[revTPSS] ZrNb3Si4 (space group Pm) (remark: doubtful: it includes the strain energy of another functional's geometry): formation energy from the elements = -0.76 eV per atom